## SiF₄ on p(2×2)-O/Ir(111), 0.25 ML O in fcc hollows, coverage 0.98 × 10¹⁴ cm⁻², molecular state
vdW-DF2 results
remark: not checked against measurements
energy of adsorption, negative when adsorption is favorable: -0.29 eV

## α-tin monoxide, Li interstitial defect (Liᵢ), growth conditions chosen to minimise the dopant's formation energy, Li chemical potential -1.95 eV referenced to the element
r2SCAN+rVV10 with HSE06 band edges + a hydrogenic model with r2SCAN's band mass results
remark: an unsure finite-size correction; a lower state may be missing; not checked against measurements
formation energy E_f of the defect with charge 0 for a Fermi level at the top of the valence band: 2.09 eV

## hydroxylated α-Al2O3(0001), with 15.3 bridging OH per nm², surface O atom (bonded to H and 2 Al, and to N of the adsorbate; donating 2 H bonds to O; level with the adsorbate-free surface's top heavy atom) beside intact adsorbed NH, coverage 0.73 per nm²
PBEsol ΔSCF on r2SCAN+rVV10 geometries results
remark: at best metastable, as a reacted form is lower
oxygen 1s ionisation energy referred to the adsorbate-free surface's vacuum level after calibration against a single measured line: 537.61 eV
XPS chemical shift of O 1s from the substrate component: 3.27 eV

## reaction SiOC(CH3)(CHC(CH3)(O))* → acac* + Si* on Si-terminated MnP-type RhSi(011) (axes b < a < c), acac: acetylacetonate
r2SCAN+rVV10//rev-vdW-DF2 results
remark: not checked against measurements
reaction energy E_rxn, non-interacting separate adsorbates: 0.17 eV

## the reaction BHOH* → BH* + OH* on Mo(110)
RPBE//rev-vdW-DF2 results
remark: not checked against measurements
reaction energy E_rxn, non-interacting separate adsorbates: 0.15 eV

## copper (Cu) [Fm3̄m, #225], Ag impurity on the (111) surface, unreconstructed vicinal (557), A-type steps, 12.4 Å terraces, Ag substituting for a mid-terrace surface Cu atom, one per 7.6 Å of step length
DFT-PBEsol results
height relative to the unrelaxed terrace: 0.23 Å
nearest Ag–Cu separation: 2.58 Å

## the aqueous conversion of [CeF(OH)(H2O)6]²⁺ (square antiprismatic, singlet) to [CeF(OH)(H2O)7]²⁺ (tricapped trigonal prismatic, singlet), balanced by liquid water
ωB97M-V/SMD//B3LYP-D4 with no outer waters results
remark: not checked against measurements
ΔG⦵ at 25 °C: 14.9 kJ/mol

## clean Ru(0001), reaction [C4H7O]* + MoCl5 → Cl* + [C4H7O]MoCl4* at a full inhibitor layer of butanal (bound by butanal → C4H7O* + ½ H2; 3.8 per nm²), slab cell with a surface area of 1.57 nm²
rev-vdW-DF2//r2SCAN+rVV10 results
remark: not checked against measurements; from a constrained structure, not a true saddle; the top may be a constrained point on the way into the layer
transition-state energy referenced to the reactants at infinite separation: -0.96 eV

## Ge•(Si₂Ge) dangling bond near the relaxed Si₀.₇₅Ge₀.₂₅(001)/SiO₂ boundary, 1.4 Å into the Si0.75Ge0.25 from interface 1, total charge 0, reaction: Ge• + H2 → Ge-H + H
r2SCAN+rVV10 + transition-state theory with a kT/h prefactor results
remark: one path at one site in one model; the released atom ends up bonded, not free; the reactants have a lower arrangement; the same calculation in HSE06 missed its lab check
log10 of the forward rate constant (s⁻¹) from the ZPE-corrected barrier at 125 °C: -0.9
log10 of the forward rate constant (s⁻¹) from the ZPE-corrected barrier at 400 °C: 5.0

## two-atom system of uncharged Ti and Ir in free space, classical trajectories on the repulsive branch of the lowest potential curve found, at the stated c.m. energy
scalar-relativistic ωB97M-V results
remark: not checked against measurements
diffusion cross-section Q⁽¹⁾ at E = 100 eV: 3.97 Å²
diffusion cross-section Q⁽¹⁾ at E = 300 eV: 2.63 Å²
diffusion cross-section Q⁽¹⁾ at E = 1000 eV: 1.53 Å²
diffusion cross-section Q⁽¹⁾ at E = 3000 eV: 0.824 Å²

## amorphous InGaO_x (In/Ga = 3/1), O atom (bonded to 3 In at 2.10 to 2.27 Å), quenched structure 1, no defects
DFT-r2SCAN results
remark: such values missed their lab check; a learned potential made the glass
¹⁷O quadrupolar coupling constant C_Q: 4.91 MHz
EFG tensor asymmetry: 0.70

## uncovered monoclinic HfO₂(1̄11), reaction MoCl5 → MoCl4* + Cl* (dissociative adsorption), lateral cell area of 1.31 nm²
HSE06-D3(BJ)//r2SCAN+rVV10 results
remark: not checked against measurements
reactant adsorption energy (negative if bound): -3.81 eV
energy change on going from the separated reactants to the product: -4.12 eV

## clean AlN(0001̄) 2x2, Al adatom model, reaction SiH4(g) → SiH3* + H* (dissociative adsorption; SiH3 goes to the Al adatom and H to the N rest atom) at an adatom and the nearest rest atom (bare Al and bare N), lateral cell area of 1.00 nm²
rev-vdW-DF2//r2SCAN+rVV10 results
remark: not checked against measurements
reactant adsorption energy (negative if bound): -0.55 eV
energy change on going from the separated reactants to the product: -2.46 eV
reaction energy relative to the separated reactants, product at the best site found: -2.85 eV

## Ge:As (Fd-3m, [As] = 3.4×10²⁰ cm⁻³, 0.781% of Ge sites), periodic neutral impurities, r2SCAN lattice of the undoped host, spin-orbit coupling neglected, conduction band minimum taken at the L point
HSE06 on r2SCAN geometries results
remark: this method missed its lab check; the sampled k-points may miss some valleys
optical bandgap increase of the undoped host with as many excess electrons in a homogeneous neutralizing background: 0.345 eV
optical effective mass of the undoped host with the same number of electrons added in a jellium background: 0.145 m₀
unscreened plasma energy Ep of the undoped host with an equal conduction-electron density on a uniform positive background: 1.80 eV

## breakdown of CHCHC already adsorbed on Al/Sc-terminated Al₃Sc(111) into CHC* and CH*
rev-vdW-DF2 results
remark: this method missed its lab check; the saddle has no imaginary mode on a rigid slab
energy barrier for the surface reaction from the adsorbed initial state: 1.40 eV

## amorphous SiO2 with 4.1 OH per nm², reaction OH* + EtSH → SEt* + H2O (surface group's replacement), 1.45 nm² cell
transition-state theory on r2SCAN+rVV10 results
remark: not checked against measurements; one patch of a glass that a learned potential made
log10 of the rate in s⁻¹ per unoccupied site for gas-phase reactant at 1 Torr crossing the barrier at 100 °C: -14.0
log10 of the rate in s⁻¹ per unoccupied site for gas-phase reactant at 1 Torr crossing the barrier at 200 °C: -11.0
log10 of the rate in s⁻¹ per unoccupied site for gas-phase reactant at 1 Torr crossing the barrier at 300 °C: -9.0
log10 of the rate in s⁻¹ per unoccupied site for gas-phase reactant at 1 Torr crossing the barrier at 400 °C: -7.6
log10 of the rate constant in s⁻¹ from the adsorbed state at 100 °C: -11.7
log10 of the rate constant in s⁻¹ from the adsorbed state at 200 °C: -6.8

## atomic F adsorbed on Ni/Si-terminated NiSi(010) (axes b < a < c)
detailed balance with unit sticking on optB88-vdW//rev-vdW-DF2 results
remark: the same calculation in rev-vdW-DF2 missed its lab check on binding energies
log10 k_des (s⁻¹) at 200 °C: -42.8
log10 k_des (s⁻¹) at 300 °C: -32.8
log10 k_des (s⁻¹) at 400 °C: -25.8

## As2Se3 [C2/m], Ru on As's site, on the 4i site with 6 Se neighbours at a mean 2.68 Å
DD-RSH-CAM results
remark: this charge state isn't settled
minimum Ru–Se interatomic distance in charge state +2: 2.43 Å
distance of the Ru atom from the lattice site, charge +2: 0.11 Å
minimum Ru–Se interatomic distance in charge state +1: 2.48 Å
distance of the Ru atom from the lattice site, charge +1: 0.16 Å
minimum Ru–Se interatomic distance in charge state 0: 2.50 Å
distance of the Ru atom from the lattice site, charge 0: 0.19 Å

## reactant-side complex (gas-phase oxidative addition, CuCl + HCl → CuHCl₂), singlet spin state
PBE0-D3(BJ)//ωB97X-D3(BJ) results
remark: not checked against measurements
H_rel (298 K, separated reactants as zero): -81.3 kJ/mol

## calcium rhodium boride (CaRh₃B₂) [P6/mmm, #191], geometry optimized at the r²SCAN level
LAK results
average Fermi velocity: 6.82 ×10⁵ m/s

## amorphous indium gallium zinc oxide with an atomic ratio of In:Ga:Zn = 4:2:3, O atom (bonded to 1 In and 3 Zn at 1.93 to 2.14 Å), quenched structure 6, no defects
HSE06 on r2SCAN geometries results
remark: such values missed their lab check; a learned potential made the glass
¹⁷O quadrupolar coupling constant C_Q: -1.78 MHz

## Si DB with three O nearest neighbours near the Si(001)/SiO₂ interface (model #2), 2.6 Å into the amorphous SiO2 from interface 1, total charge 0, reaction: Si-H + HF → Si-F + H2
r2SCAN + transition-state theory with a kT/h prefactor results
remark: one path at one site in one model; not checked against measurements
log10 of the forward rate constant (s⁻¹) from the ZPE-corrected barrier at 125 °C: -4.7
log10 of the forward rate constant (s⁻¹) from the ZPE-corrected barrier at 400 °C: 2.7
zero-point-corrected log10 of the reverse reaction rate in s⁻¹ at 125 °C: -23.0
zero-point-corrected log10 of the reverse reaction rate in s⁻¹ at 400 °C: -8.1

## free-standing Hf₀.₅Zr₀.₅O₂ slab (parent phase: polar orthorhombic Pca21, orientation: (001), cation layers: 6), alternating hafnium and zirconium planes, polar c axis, 3 H₂O taken up for every 26 Å² of each face, faces designated by the polarization as cut
one-shot HSE06 on r2SCAN+rVV10 orbitals and geometries results
remark: the same calculation in r2SCAN+rVV10 missed its lab check; the film left that phase as it relaxed, and what it became depends on the search; rough, as the bare film leaves this phase
adsorption energy per H₂O relative to the bare film (negative if favorable): -0.862 eV

## B-tantalum pentoxide [C2/c, #15], substitutional Pt impurity at the Ta site (Pt_Ta), each chemical potential set to the energy per atom of the pure element
rev-vdW-DF2 with HSE06 band edges results
remark: not checked against measurements
formation energy for EF in the middle of the band gap: 9.02 eV
stable charge state q at midgap EF: -1 e

## a-RuSi, quenched from the melt
DFT-PBEsol results
remark: a learned potential made the glass
d_min(Ru–Ru): 2.52 Å
minimum Ru–Si interatomic distance: 2.24 Å
d_min(Si–Si): 2.37 Å

## wurtzite-structure Ga₀.₇₅Sc₀.₂₅N with 16.7% of its cation sites occupied by La, zero stress, one Ga₂₈Sc₁₂La₈N₄₈ special quasirandom structure (SQS), single-domain
DFT-PBEsol results
remark: the same calculation in r2SCAN+rVV10 missed its lab check
d33: 17.7 pm/V
d31: -7.9 pm/V
d15: -8.8 pm/V
effective d33,f of a film clamped by its substrate, along c: 8.93 pm/V

## molecular O₂ at an interstitial site in a-In-Ga-O (In:Ga atomic ratio 1:1), EF = E_CBM, with respect to O₂(g), site bordering a void, geometry at charge 0: spin-triplet O₂, both O atoms without metal bonds
HSE06 (relaxed in HSE06) results
remark: a learned potential made the glass; not checked against measurements, and a related check on crystals missed; without dispersion; one site in one model
defect formation energy E^f[X^q] for q = 0: 0.75 eV
defect formation energy E^f[X^q] for q = -1: 0.43 eV

## the aqueous equilibrium [MnF(H2O)5]⁺ ⇌ [MnF(OH)(H2O)4] + H⁺
PBE0-D3(BJ)/SMD//B3LYP-D4 with 12 explicit outer waters results
remark: the same calculation in ωB97M-V/SMD missed its lab check; the method's mean absolute error on like measurements is 2.2 log units
pKa value at 25 °C: 8.2

## bare C54-TiSi2(001), N atom (in C4H10N; bonded to 2 C, and to Si and Ti of the surface) of reacted Ta(NtBu)(NEt2)3 (split into C12H29N3Ta (on Si and Ti) and C4H10N (on Si and Ti)), coverage 0.64 per nm²
RPBE ΔSCF on r2SCAN+rVV10 geometries results
remark: its lab check passed, but had no case like this; the thin slab distorts; the surface is metastable, as it has a lower form; other products may be lower
BE(N 1s) relative to the Fermi edge with single-line experimental calibration: 398.61 eV

## beta-silicon nitride [P6₃/m, #176], H interstitial defect (Hᵢ), net charge -1 e
DFT-HSE06 results
remark: its small supercell probably lowers the symmetry
shortest H–Si distance around H (×2): 1.59 Å
H–Si bond-stretching stiffness for each of the 2 Si atoms closest to H: 4.8 eV/Å²
shortest H–N distance around H (×2): 2.09 Å
H–N bond-stretching stiffness for each of the 2 N atoms closest to H: 4.6 eV/Å²
3rd shortest H–N interatomic distance: 2.10 Å
spring constant for stretching between hydrogen and the 3rd closest nitrogen atom: 4.1 eV/Å²

## an extra Sn atom in amorphous AlN, mean over cells' lowest sites
DD-PBE0 on r2SCAN geometries results
remark: not checked against measurements; a learned potential made the glass; a charge between them is left out, as it didn't stay on the guest
(4+/2+) defect level above the top of the valence band: 1.20 eV

## an O vacancy with added NH near the interface of amorphous HfO2 on amorphous In2O3, 5.4 Å into the amorphous HfO2 from interface 1
DFT-HSE06 results
remark: one site in one model
total spin moment in charge state +1: 1 Bohr magnetons
largest atomic Hirshfeld spin population, on N, charge state +1: 0.73 Bohr magnetons